Calculations on gaseous Ti(OH) (name: hydroxotitanium) with B2GP-PLYP-D3(BJ)//ωB97X-D3(BJ) (remark: not checked against measurements; a ground state's spin is unsure) yield a vertical ionization energy of 6.49 eV, an adiabatic ionization energy of 6.43 eV, a vertical electron affinity of 0.68 eV and an adiabatic electron affinity of 0.74 eV.